Simulation summary

We ran r²SCAN+rVV10 on monoclinic C17H13CuN3O6 (No. 5) and found that its exfoliation energy is 18.1 meV/Å², its layer exfoliation energy (ΔE_exf) is 38 meV atom⁻¹, its exfoliation energy E_exf with the layer frozen at its bulk geometry is 23.3 meV/Å² and its monolayer ionization energy is 4.79 eV. When N vacancy in C11H13ClN2O2 (P21) is calculated with DD-RSH-CAM, the charge-state transition level (+1/0) referenced to the VBM is 0.15 eV, the charge-state transition level (+1/0) under the CBM is 5.67 eV, the charge-state transition level (0/−1) referenced to the VBM is 4.17 eV and the charge-state transition level (0/−1) under the CBM is 1.65 eV. We ran DD-RSH-CAM on O vacancy in Li2Mg2P3O9N (P213) (site 12b at 0.01 0.89 0.21) (remark: further charges may be stable) and found that its charge-state transition level (+2/0) referenced to the VBM is 4.68 eV, its charge-state transition level (+2/0) under the CBM is 5.47 eV, its charge-state transition level (0/−1) referenced to the VBM is 8.04 eV, its charge-state transition level (0/−1) under the CBM is 2.11 eV, its charge-state transition level (−1/−2) referenced to the VBM is 8.63 eV and its charge-state transition level (−1/−2) under the CBM is 1.52 eV. When the (100) surface of CaMgNi4 (F-43m) (ending in half a plane of Ca over 2 Ni) is calculated with r2SCAN meta-GGA, the outward relaxation of surface Ca atoms relative to the slab center is 0.15 angstrom.